Calculations on Ta$_{2}$Si$_{2}$O$_{8}$(SO$_{4}$) (Cc) with r2SCAN yield a number of electrons in occupied 5d states per Ta atom of 2.4, a band center ε_5d − E$_{VBM}$ of occupied Ta states of -4.19 eV, a number of electrons in occupied 3p states per Si atom of 0.8, a band center ε_3p − E$_{VBM}$ of occupied Si states of -4.14 eV, a number of electrons in occupied 3p states per S atom of 1.2 and a band center ε_3p − E$_{VBM}$ of occupied S states of -7.28 eV. Calculations on LiNp$_{2}$I$_{8}$ (P$\bar{1}$) with r2SCAN+rVV10 yield a V$_{zz}$(Li) of -0.116 ×10²¹ V/m², a Li quadrupolar asymmetry parameter η$_{Q}$ of 0.93, a magnitude of C$_{Q}$(Li) of 0.112 MHz and a highest nuclear quadrupole resonance frequency of lithium of 0.064 MHz. With r2SCAN+U shifted to the HSE06 gap, we obtain for La$_{2}$MgNiO$_{6}$ (R$\bar{3}$) a direct absorption edge (α = 1 μm⁻¹) of 3.01 eV, a theoretical E$_{onset}$ − E$_{g}$ of 0.34 eV, a direct absorption edge (α = 10 μm⁻¹) of 3.37 eV, an α at 589 nm (direct transitions only) of 0.00 per μm and a limiting efficiency of a 0.5-micrometre-thick solar cell based on the direct absorption spectrum of 4.0 %. With r2SCAN+rVV10, we obtain for ordered Hg$_{0.75}$Cd$_{0.25}$S (Pmn2$_{1}$) a compression modulus of 62 GPa. Calculations on CaY2Cu4Ga2 (C2/m) with r2SCAN yield an imaginary part of the interband dielectric function at 3 eV of 5.4 and an imaginary part of the interband dielectric function at 5 eV of 6.8. Calculations on Ni$_{10}$ErSi$_{2}$ (P4/nmm) with r2SCAN yield a partial DOS of Er 5d states at E$_{F}$ per eV and Er atom of 0.21, a partial DOS of Ni 3d states at E$_{F}$ per eV and Ni atom of 0.83 and a partial DOS of Si 3p states at E$_{F}$ per eV and Si atom of 0.23. Calculations on ThPb$_{3}$ (Pm$\bar{3}$m) with r2SCAN yield a number of electrons in occupied 6d states per Th atom of 2.7, a band center ε_6d − E$_{F}$ of occupied Th states of -2.79 eV, a number of electrons in occupied 5f states per Th atom of 0.6, a band center ε_5f − E$_{F}$ of occupied Th states of -1.00 eV, a number of electrons in occupied 6s states per Pb atom of 1.6 and a band center ε_6s − E$_{F}$ of occupied Pb states of -8.60 eV. Calculations on Mg$_{14}$FeAlO$_{16}$ (Pmmm) with r2SCAN+U yield a distance to the convex hull of 86 meV/atom and a density of 3.79 g/cm^3. Calculations on Ca2Pd6P3 (P-62m) with r2SCAN yield an imaginary part of the interband dielectric function at 0.5 eV of 41, an imaginary part of the interband dielectric function at 0.75 eV of 34, an imaginary part of the interband dielectric function at 1 eV of 25, an imaginary part of the interband dielectric function at 1.25 eV of 30, an imaginary part of the interband dielectric function at 1.5 eV of 24 and an imaginary part of the interband dielectric function at 2 eV of 17. Calculations on dipotassium sulfide (P6$_{3}$/mmc) with r2SCAN+rVV10 yield an elastic constant C$_{11}$ of 46.9 GPa, an elastic constant C$_{12}$ of 33.8 GPa, an elastic constant C$_{13}$ of 9.5 GPa, an elastic constant C$_{33}$ of 31.0 GPa and an elastic constant C$_{44}$ of 15.5 GPa. With r2SCAN, we obtain for V$_{3}$CrIr$_{4}$ (Cmmm) (remark: metallic, and in good metals electrons carry most of the heat) a bulk-to-shear modulus ratio of 2.01, a P-wave velocity V$_{P}$ of 5.42 km/s, a transverse speed of sound of 2.97 km/s, a Debye velocity of 3.31 km/s, a T$_{Debye}$ of 412 K and a minimum lattice thermal conductivity κ$_{min}$ of 1.1 W m⁻¹ K⁻¹. Calculations on ordered Cs$_{0.25}$Rb$_{0.75}$H (I4/mmm) with r2SCAN+rVV10 yield a shortest Rb–H distance of 2.89 angstrom and a shortest Cs–H distance of 3.03 angstrom. Calculations on PtPdK$_{2}$O$_{4}$ (Amm2) with r2SCAN yield an effective electron mass in the a direction of 13 mₑ and an electron effective mass along the b axis of 49 mₑ. Calculations on Rb3BaBi(P2O7)2 (P21) with r2SCAN yield a V$_{zz}$(Ba) of -8.82 ×10²¹ V/m², a Ba quadrupolar asymmetry parameter η$_{Q}$ of 0.97, a magnitude of C$_{Q}$(Ba) of 50.3 MHz, a highest nuclear quadrupole resonance frequency of barium of 28.9 MHz, a V$_{zz}$(Bi) of -15.0 ×10²¹ V/m² and a Bi quadrupolar asymmetry parameter η$_{Q}$ of 0.63. Calculations on Na2MgAlF7 (Imma) with HSE06 yield a theoretical band-gap energy of 9.2 eV. Calculations on Cs2BaHgBr6 (P21/c) with r2SCAN+rVV10 yield a distance to the convex hull of 61 meV/atom, a cohesive energy (E$_{coh}$) of 3.06 eV atom⁻¹, a density of 4.62 g/cm^3 and a formation energy E$_{f}$ calculated with spin–orbit coupling (SOC) of -1.709 eV atom⁻¹.